Computed values

Within r2SCAN with half a core hole, an O atom (neighbours Ga at 1.83 Å (which has 4 O), In at 2.05 Å (5 O), In at 2.14 Å (6 O)) in amorphous 3:2:1 indium-gallium-zinc oxide (non-defective cell, melt-quench realization 1, spectrum broadened by 1 eV, photon energies calibrated using the experimental ZnO peak) (remark: not checked against measurements; a learned potential made the glass) is found to have a σ_peak (O K-edge absorption, 1st of 2 peaks) of 1.36 Mb and an absolute height of the 2nd of 2 peaks in the oxygen K-edge absorption spectrum of 0.57 Mb. Within r2SCAN with a full core hole, an O atom (neighbours Ga at 1.86 Å (which has 4 O), Zn at 2.01 Å (3 O), Zn at 2.04 Å (4 O), In at 2.56 Å (6 O); 2.45 Å from the defect) at an O vacancy (charge +2; the missing O was bonded to 2 Ga and 2 Zn; nearest metals Zn at 2.1 Å, Ga at 2.3 Å, Ga at 2.4 Å, Zn at 2.4 Å and Ga at 2.9 Å) in amorphous InGaZnO4 of low density (5.53 g/cm³) (1 eV broadening, energy scale calibrated to ZnO's measured peak) (remark: not checked against measurements; a learned potential made the glass) is found to have a σ_peak (O K-edge absorption, 1st of 2 peaks) of 1.07 Mb and an absolute height of the 2nd of 2 peaks in the oxygen K-edge absorption spectrum of 0.64 Mb. Within LAK with a full core hole on r2SCAN geometries, an O atom (of a hydroxyl; neighbours Ga at 1.85 Å (which has 4 O), In at 2.16 Å (5 O); H at 0.990 Å; 0.99 Å from the defect) at interstitial H (charge +1; as a hydroxyl; nearest metals Ga at 2.4 Å, Ga at 2.6 Å, In at 2.8 Å, Zn at 3.1 Å and In at 3.3 Å) in amorphous In-Ga-Zn oxide (In:Ga:Zn = 1:1:2) (1 eV broadening, energy scale calibrated to ZnO's measured peak) (remark: not checked against measurements; a learned potential made the glass) is found to have a σ_peak (O K-edge absorption, 1st of 2 peaks) of 0.87 Mb and an absolute height of the 2nd of 2 peaks in the oxygen K-edge absorption spectrum of 1.15 Mb. An O atom (neighbours Ga at 1.84 Å (which has 5 O), Ga at 1.98 Å (5 O), In at 2.07 Å (6 O)) in amorphous In-Ga-O with In:Ga = 1:5 (non-defective cell, melt-quench realization 1, spectrum broadened by 1 eV, photon energies calibrated using the experimental ZnO peak) was studied in r2SCAN with half a core hole (remark: not checked against measurements; a learned potential made the glass), where its σ_peak (O K-edge absorption, 1st of 3 peaks) equals 1.05 Mb, its absolute height of the 2nd of 3 peaks in the oxygen K-edge absorption spectrum equals 0.97 Mb and its O K-edge XANES peak cross-section (peak 3 of 3) equals 0.95 Mb. An O atom (neighbours Ga at 1.83 Å (which has 4 O), Zn at 1.97 Å (5 O), In at 2.05 Å (5 O); 3.6 Å from the defect) at an O vacancy (charge 0; the missing O was bonded to 2 Ga and 2 Zn; nearest metals Ga at 1.3 Å, Zn at 1.8 Å, Zn at 2.0 Å, Ga at 2.4 Å and Ga at 3.2 Å) in amorphous 1:2:1 indium-gallium-zinc oxide (broadening = 1 eV, energy calibrated to expt. ZnO peak) was studied in r2SCAN with half a core hole (remark: not checked against measurements; a learned potential made the glass; includes a lasting rearrangement of the glass), where its σ_peak (O K-edge absorption, 1st of 2 peaks) equals 0.93 Mb and its absolute height of the 2nd of 2 peaks in the oxygen K-edge absorption spectrum equals 1.29 Mb. An O atom (neighbours Zn at 1.87 Å (which has 4 O), Ga at 1.97 Å (5 O), In at 2.13 Å (6 O), In at 2.34 Å (7 O)) in amorphous 3:1:2 indium-gallium-zinc oxide (non-defective cell, melt-quench realization 6, spectrum broadened by 1 eV, photon energies calibrated using the experimental ZnO peak) was studied in r2SCAN with a full core hole (remark: not checked against measurements; a learned potential made the glass), where its σ_peak (O K-edge absorption, 1st of 2 peaks) equals 1.40 Mb and its absolute height of the 2nd of 2 peaks in the oxygen K-edge absorption spectrum equals 0.53 Mb. An O atom (of a hydroxyl; neighbours Ga at 1.84 Å (which has 4 O), Zn at 2.03 Å (4 O); H at 0.987 Å; 0.99 Å from the defect) at interstitial H (charge +1; as a hydroxyl; nearest metals Zn at 2.3 Å, Zn at 2.4 Å, Zn at 2.4 Å, Ga at 2.6 Å and Zn at 3.1 Å) in amorphous Ga-Zn oxide (Ga:Zn = 1:5) (1 eV broadening, energy scale calibrated to ZnO's measured peak) was studied in r2SCAN with a full core hole (remark: not checked against measurements; a learned potential made the glass; includes a lasting rearrangement of the glass), where its absorption cross-section at the only O K-edge peak equals 1.41 Mb. Within LAK with a full core hole on r2SCAN geometries, an O atom (neighbours Zn at 1.97 Å (which has 4 O), Zn at 2.10 Å (5 O), In at 2.10 Å (6 O), In at 2.15 Å (5 O)) in amorphous 5:1:3 indium-gallium-zinc oxide (non-defective cell, melt-quench realization 6, spectrum broadened by 1 eV, photon energies calibrated using the experimental ZnO peak) (remark: not checked against measurements; a learned potential made the glass) is found to have a σ_peak (O K-edge absorption, 1st of 3 peaks) of 0.98 Mb, an absolute height of the 2nd of 3 peaks in the oxygen K-edge absorption spectrum of 0.66 Mb and an O K-edge XANES peak cross-section (peak 3 of 3) of 0.75 Mb. Within LAK with a full core hole on r2SCAN geometries, an O atom (neighbours Ga at 2.04 Å (which has 5 O), Zn at 2.06 Å (4 O), In at 2.11 Å (4 O), In at 2.26 Å (6 O); 2.77 Å from the defect) at an O vacancy (charge +2; the missing O was bonded to 1 In, 1 Ga and 1 Zn; nearest metals In at 2.3 Å, Zn at 2.7 Å, Zn at 2.7 Å, Ga at 3.2 Å and Ga at 3.4 Å) in amorphous 4:2:3 indium-gallium-zinc oxide (broadening = 1 eV, energy calibrated to expt. ZnO peak) (remark: not checked against measurements; a learned potential made the glass; includes a lasting rearrangement of the glass) is found to have a σ_peak (O K-edge absorption, 1st of 4 peaks) of 0.31 Mb, an absolute height of the 2nd of 4 peaks in the oxygen K-edge absorption spectrum of 0.91 Mb, an O K-edge XANES peak cross-section (peak 3 of 4) of 0.71 Mb and a photoabsorption cross-section σ at O K-edge peak 4 of 4 of 0.48 Mb. An O atom (neighbours Zn at 1.91 Å (which has 4 O), In at 2.09 Å (6 O), In at 2.18 Å (6 O), In at 2.64 Å (5 O)) in amorphous In-Zn-O with In:Zn = 2:1 (non-defective cell, melt-quench realization 6, spectrum broadened by 1 eV, photon energies calibrated using the experimental ZnO peak) was studied in LAK with a full core hole on r2SCAN geometries (remark: not checked against measurements; a learned potential made the glass), where its σ_peak (O K-edge absorption, 1st of 3 peaks) equals 1.00 Mb, its absolute height of the 2nd of 3 peaks in the oxygen K-edge absorption spectrum equals 0.90 Mb and its O K-edge XANES peak cross-section (peak 3 of 3) equals 0.54 Mb. Within r2SCAN with a full core hole, an O atom (neighbours Ga at 1.80 Å (which has 4 O), Ga at 1.86 Å (4 O), Zn at 1.99 Å (4 O)) in amorphous Ga-Zn-O with Ga:Zn = 5:1 (non-defective cell, melt-quench realization 3, spectrum broadened by 1 eV, photon energies calibrated using the experimental ZnO peak) (remark: not checked against measurements; a learned potential made the glass) is found to have a σ_peak (O K-edge absorption, 1st of 2 peaks) of 0.97 Mb and an absolute height of the 2nd of 2 peaks in the oxygen K-edge absorption spectrum of 0.97 Mb. An O atom (neighbours Zn at 1.91 Å (which has 4 O), Zn at 2.00 Å (4 O), Zn at 2.01 Å (4 O), Zn at 2.05 Å (4 O)) in amorphous In-Zn-O with In:Zn = 1:5 (non-defective cell, melt-quench realization 2, spectrum broadened by 1 eV, photon energies calibrated using the experimental ZnO peak) was studied in r2SCAN with half a core hole (remark: not checked against measurements; a learned potential made the glass), where its σ_peak (O K-edge absorption, 1st of 3 peaks) equals 1.09 Mb, its absolute height of the 2nd of 3 peaks in the oxygen K-edge absorption spectrum equals 1.07 Mb and its O K-edge XANES peak cross-section (peak 3 of 3) equals 0.64 Mb. Within r2SCAN with half a core hole, an O atom (neighbours Ga at 1.81 Å (which has 4 O), Ga at 1.82 Å (4 O), Ga at 1.92 Å (3 O); 3.01 Å from the defect) at an O vacancy (charge 0; the missing O was bonded to 3 Ga; nearest metals Ga at 1.6 Å, Ga at 1.6 Å, Ga at 2.7 Å, Ga at 3.1 Å and Ga at 3.6 Å) in Ga2O3 (amorphous) (broadening = 1 eV, energy calibrated to expt. ZnO peak) (remark: not checked against measurements; a learned potential made the glass) is found to have a σ_peak (O K-edge absorption, 1st of 2 peaks) of 1.39 Mb and an absolute height of the 2nd of 2 peaks in the oxygen K-edge absorption spectrum of 0.46 Mb. An O atom (neighbours Ga at 1.83 Å (which has 4 O), Ga at 1.87 Å (5 O), Zn at 1.95 Å (4 O)) in amorphous Ga-Zn-O with Ga:Zn = 2:1 (non-defective cell, melt-quench realization 1, spectrum broadened by 1 eV, photon energies calibrated using the experimental ZnO peak) was studied in LAK with a full core hole on r2SCAN geometries (remark: not checked against measurements; a learned potential made the glass), where its σ_peak (O K-edge absorption, 1st of 2 peaks) equals 1.15 Mb and its absolute height of the 2nd of 2 peaks in the oxygen K-edge absorption spectrum equals 0.58 Mb.